Calculated properties

Pca2₁ Hf0.5Zr0.5O2 with In on 3.12% and Ta on 3.12% of the cation sites, stress-free, one quasi-random Hf15Zr15InTaO64 cell, uniform polarization reversal through the tetragonal structure
functional: r²SCAN+rVV10
remark: this method missed its lab check; real films switch at far lower fields
homogeneous-switching coercive field from the path's steepest slope, forward: 14.3 MV/cm
intrinsic coercive field from the maximum slope of the switching path, backward: 15.0 MV/cm

α-aluminum oxide in R-3c, interstitial C atom, charge +3, spin 1/2, about C1 symmetry, nucleus: O with 1 C at 1.36 Å and 3 Al at 1.91 to 2.17 Å, 1.36 Å from the atom with the most spin
functional: r²SCAN on HSE06 geometries
remark: a lower, rearranged state exists; in a test radical the isotropic part was over 25% off the all-electron value
¹⁷O isotropic hyperfine coupling constant: -41.6 MHz
oxygen-17 anisotropic hyperfine constant b, defined by A∥ = a + 2b: -15.5 MHz